Computed values

CH3N* → CH2N* + H* on Ru(10-15) / r2SCAN+rVV10//rev-vdW-DF2 (remark: the same calculation in rev-vdW-DF2 missed its lab check) / activation energy from the adsorbed reactant 0.55 eV
CH3CCCCH3* → CH3CC* + CH3C* on Al/Ni-terminated NiAl(110) / optB88-vdW//rev-vdW-DF2 (remark: the same calculation in rev-vdW-DF2 missed its lab check) / activation energy from the adsorbed reactant 1.29 eV
PF2O* → PFO* + F* on Rh(211) / rev-vdW-DF2 (remark: this method missed its lab check) / activation energy from the adsorbed reactant 0.83 eV
reaction Hf(N(CH3)2)* → Hf* + N(CH3)2* on Si-terminated HfSi(210) (axes b < c < a) / RPBE//rev-vdW-DF2 / activation energy from the adsorbed reactant 1.38 eV
H2_ads → 2 H_ads on Mo(110) (CO precoverage = 12.5 nm⁻²), lateral cell area: 1.12 nm² / RPBE//rev-vdW-DF2 / activation energy from the adsorbed reactant 1.20 eV / Ea of the reverse step, with the products adsorbed apart as the reference 1.16 eV / apparent activation barrier, referenced to the gas-phase reactant 1.21 eV
the reaction SiH3OC(CH3)(CHC(CH3)(O))* → acac* + SiH3* on Si-terminated MnP-type RhSi(011) (axes b < a < c), acac: acetylacetonate / rev-vdW-DF2 (remark: this method missed its lab check; a lower, chelated state may have been missed; DFT didn't follow the whole path) / activation energy from the adsorbed reactant 0.79 eV
the reaction MoOCl2* → MoCl2* + O* on Si-terminated Mo3Si(110) / r2SCAN+rVV10//rev-vdW-DF2 (remark: the same calculation in rev-vdW-DF2 missed its lab check) / activation energy from the adsorbed reactant 0.35 eV
the reaction CH2CH* → CH2* + CH* on Al/Ir-terminated IrAl(110) / rev-vdW-DF2 (remark: this method missed its lab check) / activation energy from the adsorbed reactant 1.42 eV
the reaction Ta(CH3O)3* → Ta(CH3O)2* + CH3O* on Al-terminated Al3Ta(110) / r2SCAN+rVV10//rev-vdW-DF2 (remark: the same calculation in rev-vdW-DF2 missed its lab check) / activation energy from the adsorbed reactant 0.87 eV
loss of one Br atom from adsorbed Hf(NH)Br2 to the Hf/N-terminated HfN(100) surface, leaving Hf(NH)Br* and Br* / RPBE//rev-vdW-DF2 (remark: the program warned about an electronic state) / activation energy from the adsorbed reactant 0.40 eV
*BH2N(C(CH3)(NCH(CH3)2))(CH(CH3)2) → *BHN(C(CH3)(NCH(CH3)2))(CH(CH3)2) + *H step on copper (111) / rev-vdW-DF2 (remark: this method missed its lab check) / activation energy from the adsorbed reactant 0.64 eV / apparent activation barrier, referenced to the gas-phase reactant -0.42 eV
reaction Ir(EtCp)(chd)* → Ir(EtCp)* + chd* on Ir(111) precovered with 1.2 (EtCp) per nm², 1.61 nm² cell, chd: 1,3-cyclohexadiene / optB88-vdW//rev-vdW-DF2 (remark: the same calculation in rev-vdW-DF2 missed its lab check on clean surfaces' barriers) / activation energy from the adsorbed reactant 2.60 eV / apparent activation barrier, referenced to the gas-phase reactant 1.40 eV